KVPO4·H2O in Pmn2_1 by r2SCAN+U → formation energy -2.09 eV per atom
GaRh4Zn2Zr in P4/mmm by DFT (r2SCAN) → unscreened plasma energy of free electrons 3.84 eV, lowest plasmon 13.92 eV, sunlight absorbed by an opaque piece 47 %, daylight through a 10 nm film 20 %, width of hyperbolic range 0.00 eV, mean interband ε2 from 800 to 2500 nm 24
O6PoRb6 in R-3 by DFT (r2SCAN) → electrons per atom (filled shells, Rb 4p) 6.0, band centre from the valence band top (filled shells, Rb 4p) -10.27 eV, electrons per atom (filled shells, Po 6p) 1.4, band centre from the valence band top (filled shells, Po 6p) -3.61 eV, electrons per atom (filled shells, O 2p) 5.2, band centre from the valence band top (filled shells, O 2p) -0.98 eV
La2InSn2 in P4/mbm by DFT (r2SCAN) → computed band gap 0.00 eV
Ba4La2RuSbO12 in C2/m by DFT (r2SCAN) → magnetic moment 0.00 μB per atom
Al3CuSc6 in P2_1/m by DFT (r2SCAN) → mean Bader basin volume (Sc) 13.6 Å³, mean Bader basin volume (Cu) 28.6 Å³, mean Bader basin volume (Al) 29.8 Å³
AgBaPd2 in R-3m by DFT (r2SCAN) → field gradient Vzz (Ba) -11.0 ×10²¹ V/m², field gradient's asymmetry (Ba) 0.00, quadrupole coupling size (Ba) 62.7 MHz, highest NQR line (Ba) 31.4 MHz, field gradient Vzz (Pd) 12.0 ×10²¹ V/m², field gradient's asymmetry (Pd) 0.00
La3Sn in I4/mmm by DFT (r2SCAN) → reflectance (450 nm) 57 %, reflectance (550 nm) 59 %, reflectance (633 nm) 59 %, reflectance (650 nm) 61 %
F5GaZr in C2/c by r2SCAN + spin-orbit coupling → r2SCAN gap with the coupling 3.76 eV
F8InTi2 in Immm by r2SCAN+U → electrons per atom (filled shells, In 5s) 1.9, band centre from the Fermi level (filled shells, In 5s) -2.59 eV, electrons per atom (filled shells, In 5p) 0.3, band centre from the Fermi level (filled shells, In 5p) -6.56 eV, electrons per atom (filled shells, Ti 3d) 1.9, band centre from the Fermi level (filled shells, Ti 3d) -5.61 eV
LiTl2U2S6 in C2/m by r2SCAN+rVV10 → mean Bader basin volume (Li) 4.2 Å³, mean Bader basin volume (Tl) 31.3 Å³, mean Bader basin volume (U) 18.9 Å³, mean Bader basin volume (S) 31.3 Å³
C6H8CdN10O2 in Fdd2 by r2SCAN+rVV10 shifted to the HSE06 gap → refractive index at long wavelengths 1.68, electronic permittivity 2.84, refractive index at 589 nm 1.71, birefringence at long wavelengths 0.245, birefringence at 589 nm 0.267, Abbe number 37
Co3PtSc4 in Pmmm by DFT (r2SCAN) → bulk modulus 113 GPa
As2Pd7SnTe2 in I4/mmm by DFT (r2SCAN) → states at Fermi level with spin-orbit coupling 0.33 per eV per atom
In3VF6 in Pnnm by r2SCAN+U → field gradient Vzz (V) -9.22 ×10²¹ V/m², field gradient's asymmetry (V) 0.09, quadrupole coupling size (V) 11.6 MHz, highest NQR line (V) 2.48 MHz
C14H16CdN2O6 in P21/c by r2SCAN+rVV10 → elastic constant (C46) 0.5 GPa
Bi2Ge2Se5 in P-3m1 by r2SCAN + spin-orbit coupling → valence spin splitting 0.00 meV, valence spin splitting coefficient α 0.00 eV Å, conduction spin splitting 0.00 meV, conduction spin splitting coefficient α 0.00 eV Å
AuMn3N in Pm-3m by DFT (r2SCAN) → states at Fermi level with spin-orbit coupling 0.27 per eV per atom
Mg30MnO32V in P4/mmm by r2SCAN+U shifted to the HSE06 gap → refractive index at long wavelengths 1.73, electronic permittivity 2.98, refractive index at 589 nm 1.74, birefringence at long wavelengths 0.012, birefringence at 589 nm 0.016, Abbe number 54
Ag2Br6CuPb in P1 by r2SCAN+rVV10 → magnetisation 0.041 T, spin polarisation at Fermi level -58 %
IrPdIn2 in P4/mmm by DFT (r2SCAN) → volume 17.1 Å³ per atom
Hf3Zn2Ga4 in C2/m by DFT (r2SCAN) → states at the Fermi level 0.20 per eV per atom
NpO8Pa2Pb in I-4m2 by DFT (r2SCAN) → effective density of valence states at 300 K 8.8e+19 per cm³, distance to the next valence band of its spin 0.40 eV, distance to the valence top of the other spin 0.19 eV
AlSe in R3m by r2SCAN+rVV10 → electron density of states mass 1.3 m_e, effective density of conduction states at 300 K 3.6e+19 per cm³, distance to the next conduction band 1.32 eV, hole mass 0.55 m_e, hole density of states mass 1.5 m_e, effective density of valence states at 300 K 4.6e+19 per cm³